First-principles data

unsupported 5-cation-layer HfO2 (-111) slab cleaved from the monoclinic P21/c phase, H2O coverage of 3 per 44 Å² on each side by r2SCAN on r2SCAN+rVV10 geometries (remark: not checked against measurements; sensitive to the arrangement of H) -> magnitude of the difference between its faces' vacuum levels 0.00 eV
unsupported 5-cation-layer Hf0.5Zr0.5O2 (111) slab cleaved from the monoclinic P21/c phase, Hf planes alternating with Zr planes, HCl coverage: 1 per 49 Å² cell on each face by r2SCAN+rVV10 (remark: not checked against measurements; sensitive to the arrangement of H) -> magnitude of the difference between its faces' vacuum levels 0.03 eV, change in ionisation energy from the bare film (from the bulk band edge, mean of both faces) 0.82 eV
(11-20) slab in vacuum with 10 cation layers cleaved from bulk wurtzite ZnO (space group P6_3mc), 29 Å² surface cell, 1 O swapped for NH on each of the top and bottom faces by r2SCAN+rVV10 (remark: not checked against measurements; sensitive to the arrangement of H) -> magnitude of the difference between its faces' vacuum levels 0.01 eV, change in ionisation energy from the bare film (from the bulk band edge, mean of both faces) -0.84 eV
unsupported 6-cation-layer ZrO2 (-111) slab cleaved from the monoclinic P21/c phase, H2O coverage of 2 per 44 Å² on each side by LDA on r2SCAN+rVV10 geometries (remark: not checked against measurements; sensitive to the arrangement of H) -> magnitude of the difference between its faces' vacuum levels 0.00 eV
free-standing (101)-oriented anatase TiO2 film (I41/amd, 4 cation layers thick), 2×1 supercell, 5 H2O adsorbed on each surface per 39 Å² cell by LDA on r2SCAN+rVV10 geometries (remark: not checked against measurements; some molecules are loosely bound and turn easily; sensitive to the arrangement of H) -> magnitude of the difference between its faces' vacuum levels 0.02 eV
a free-standing (100) film of 6 cation layers cut from β (C2/m) Ga2O3, indexed on a 12.2 × 3.0 × 5.8 Å cell, 2×1 cell, with 2 × (O replaced by NH) on each face per 35 Å² cell by r2SCAN+rVV10 (remark: not checked against measurements; sensitive to the arrangement of H) -> magnitude of the difference between its faces' vacuum levels 0.00 eV, change in ionisation energy from the bare film (from the bulk band edge, mean of both faces) -1.50 eV
unsupported ultrathin film of alpha-phase Al2O3 (corundum, R-3c) consisting of 8 cation layers parallel to (0001), planes indexed using lattice constants 4.8, 4.8, 13.0 Å, after adsorption of 2 H2O on each face of the 20 Å² cell by LDA on r2SCAN+rVV10 geometries (remark: not checked against measurements; some molecules are loosely bound and turn easily; sensitive to the arrangement of H) -> magnitude of the difference between its faces' vacuum levels 0.00 eV